Calculated properties

Within PBE, an atomically thin sheet of NbAlAs2Br2 (remark: doubtful) is found to have a CBM depth below vacuum of 4.92 eV.

Within rigid-ion Morse (force field), tetragonal ordered Ba0.5Sr0.5TiO3 (space group I4mm) (+2% equibiaxial strain in (100)) (remark: doubtful) is found to have an average volume per atom of 12.8 Å3/atom.

Within RPBE, trigonal ordered AlAs0.5Sb0.5 (space group P3m1) is found to have a calculated direct band gap of 0.291 eV.

rhombohedral Sn2CoCu4Ag (space group R3m) was studied in PET-OMat-S (machine-learned potential) (remark: without LO-TO splitting), where its highest phonon wavenumber at q = 0 (without LO–TO splitting) equals 196 cm^-1.

hexagonal Al3ScC3 (space group P63/mmc) (uniaxial [0001] strain of +1%) was studied in PBEsol, where its average lateral strain equals -0.143 %.

Within PBE, orthorhombic NbIr2RuO8 (space group Cmmm) is found to have a density of states within about 0.4 eV of the Fermi energy of 0.396 states/eV per atom.

Within PET-OMat-S (machine-learned potential), orthorhombic Ru6YLaSi4 (space group Pmmm) (-1% equibiaxial strain in (010)) is found to have an average volume per atom of 16.4 Å3/atom.

Within r2SCAN, tetragonal In2AsBi (space group P-4m2) is found to have a density of states within about 0.2 eV of the Fermi energy of 0.403 states/eV per atom and an average band velocity magnitude at EF of 10.12 10⁵ m/s.

trigonal ordered W0.75Mo0.25N (space group P3m1) was studied in PET-OMat-S (machine-learned potential), where its bulk modulus K equals 288 GPa.

monoclinic ordered Hf0.25Ti0.75O2 (space group P2/c) (ordered P2/c structure with 50% unlike-atom pairs) was studied in GFN1-xTB (tight binding), where its relative energy E_rel (reference: C222 ordering) equals 6.980 meV/atom.

Within PBE, Li5ClBr4 (space group I4/mmm) is found to have an average volume per atom of 20.2 Å3/atom.

Within PBEsol, thortveitite-type magnesium pyrophosphate (+0.8% equibiaxial strain in (001)) is found to have a calculated direct band gap of 5.588 eV.